Simulation summary

amorphous Al2O3 with 7.2 OH per nm², reaction [C2H5O]* + Hf(NMe2)4 → NMe2* + [C2H5O]Hf(NMe2)3 (Hf(NMe2)4 = tetrakis(dimethylamido)hafnium) at a full inhibitor layer of ethanol (bound by EtOH + OH* → C2H5O* + H2O; 5.4 per nm²), less one molecule per cell,, 1.11 nm² cell, gas at 10 Pa by transition-state theory on r²SCAN+rVV10 (remark: not checked against measurements; from a constrained structure, not a true saddle; one patch of a glass that a learned potential made; the slab has a lower form; with estimated vibrations) → Arrhenius activation energy of the surface reaction starting from the adsorbed state at 250 °C 1.17 eV, log10 of the first-order pre-exponential factor for reaction of the adsorbed species in s⁻¹ at 250 °C 9.9, decadic logarithm of the rate coefficient in s⁻¹ for reaction out of the adsorbed state at 250 °C -1.4, log10(k_rev/s⁻¹) at 250 °C 4.1, log10 γ (γ = reaction probability per collision) at 250 °C -13.2
an isolated pair of neutral Kr and La atoms, lowest electronic state found, spin-unrestricted by scalar-relativistic LDA (remark: unlike r2SCAN's) → difference between the numbers of majority- and minority-spin electrons at 1.2 Å 1, difference between the numbers of majority- and minority-spin electrons at 1.6 Å 1, difference between the numbers of majority- and minority-spin electrons at 3 Å 1, difference between the numbers of majority- and minority-spin electrons at 3.25 Å 1, difference between the numbers of majority- and minority-spin electrons at 3.5 Å 1
aqueous [GeCl2(OH)3]⁻, trigonal bipyramidal, singlet by B3LYP-D4/C-PCM with no outer waters → oxygen–hydrogen bond length for the most positive hydrogen 0.972 Å, E_ZPE 113.6 kJ mol⁻¹, Ge coordination number 5
low-density non-crystalline InGaZnO4 (mass density 4.75 g/cm³), O atom (bonded to 1 In, 1 Ga and 1 Zn; to 2 In, 1 Ga and 1 Zn without the defect; 3.52 Å from the defect) at interstitial H (charge -1; as a hydroxyl; nearest metals Ga at 2.3 Å, In at 2.6 Å, Zn at 3.0 Å, Ga at 3.1 Å and In at 3.1 Å) by DFT (r2SCAN) (remark: such values missed their lab check; a learned potential made the glass; metals trap two of the electrons, and in HSE06 such forms are almost never as stable as charge +1) → ¹⁷O quadrupolar coupling constant C_Q 4.84 MHz, asymmetry parameter η of the electric field gradient tensor 0.74
organosilica glass (SiCOH) with Si:CH3 = 3:1 (model composition Si30C10O55H30), reaction Si-O + H2 → Si-H + H-O of one molecule with one Si-O bond, at one 1.61 Å bond picked as typical, with the attacked Si bonded to 4 O, and the leaving O to 2 Si at an angle of 132° to the bond, with the molecule beside it, before it reacts by r²SCAN+rVV10 (remark: the glass is a bond-switching model) → Bader charge on the attacked Si atom 3.27 e, net Bader charge on the departing O -1.63 e, Bader charge of the molecule-derived attacking H 0.00 e, AIM charge on the hydrogen atom being transferred 0.00 e
Si adatom on the Y-terminated (010) surface of CrB-type YSi, ideal cut, lowest-energy termination by DFT (PBEsol) (remark: not checked against measurements; this ideal face wouldn't be stable in equilibrium) → E_form^eff (T = 300 °C, vs. bulk crystal at exact stoichiometry) -0.30 eV
clean Ru(0001) surface, reaction MoCl5 → MoCl4* + Cl* at a full inhibitor layer of 3-hexyne (bound by hexyne → C6H9* + ½ H2; 3.2 per nm²), less one molecule per cell,, 1.57 nm² cell by r²SCAN+rVV10 (remark: not checked against measurements; an unconfirmed saddle) → TS energy relative to separated reactants -2.25 eV, reaction barrier from the adsorbed state 0.53 eV, shift of the transition-state energy by the inhibitor, inhibited less uninhibited surface, each at its best site 3.57 eV
wurtzite AlN (space group P63mc), Ru on Al's site, charge +1, no free-carrier scattering, 1e20 defects/cm³ by HSE06 (partly with r²SCAN force constants) + T-matrix and Boltzmann transport (remark: the same calculation in r2SCAN missed its lab check on dopants that give free carriers; the defect's scattering is probably a little low; from a small supercell, whose images affect the defect strongly) → lattice thermal conductivity perpendicular to the c axis at 300 K 132 W/mK, κph(300 K) along c 130 W/mK
AlH2I* on Al-terminated Al3Ti(110) by detailed balance with unit sticking on rev-vdW-DF2 (remark: this method missed its lab check on binding energies) → log10(kd/s⁻¹) for desorption at 200 °C -3.8, log10(kd/s⁻¹) for desorption at 300 °C -0.2, log10(kd/s⁻¹) for desorption at 400 °C 2.4
aqueous Si-N scission with OH⁻ as the etching species (Si(NH2)3-NHBH2 cluster for SiBN), 3 further explicit waters, etchant at 1 mol/L, associative path by r²SCAN-D4/SMD//B3LYP-D4 (remark: this method missed its lab check) → Gibbs free energy of the reactant complex relative to the separated reactants at 25 °C 23.3 kJ mol⁻¹, G(TS1) − G(separated reactants) for Si–O bond formation with H transfer at 25 °C 60.8 kJ mol⁻¹, Gibbs energy of the addition intermediate at 25 °C measured from the isolated reactants 24.5 kJ mol⁻¹, Gibbs free energy of TS2 (Si–N bond cleavage with H transfer) relative to the separated reactants at 25 °C 62.4 kJ mol⁻¹, relative Gibbs energy of the post-reaction complex (25 °C, separated reactants as zero) -43.3 kJ mol⁻¹
Si(100)-(2×1) with two F atoms per dimer, one at each end, surface Si atom (bonded to 3 Si, and to Cl of the adsorbate; 1.5 Å below the adsorbate-free surface's top heavy atom) beside reacted HfCl4 (split into Cl3FHf (with F from the slab, on F) and Cl (on Si)), coverage 0.85 per nm² by r²SCAN ΔSCF on r²SCAN+rVV10 geometries (remark: its lab check passed, but had no case like this; other products may be lower) → Si 2p3/2 binding energy (referenced to the vacuum level of the adsorbate-free surface, calibrated to one measured line) 106.36 eV, XPS chemical shift of Si 2p3/2 from the substrate component 0.81 eV, initial-state contribution to the substrate-referenced silicon 2p3/2 binding-energy shift 0.55 eV, Si 2p3/2 final-state shift vs. the substrate line 0.26 eV
t-phase ZrO2 (P42/nmc) with 6.25% Tb (cation-site basis) and 1.56% compensating O vacancies (O-site basis), stress-free, one quasi-random Zr30Tb2O63 cell by r²SCAN+rVV10 (remark: this method missed its lab check) → average clamped static dielectric constant 41.4, smallest eigenvalue of the static εr tensor at zero strain change 21.0, intermediate principal static dielectric constant at constant strain 51.1, ε_max^S (static, largest principal value) 52.0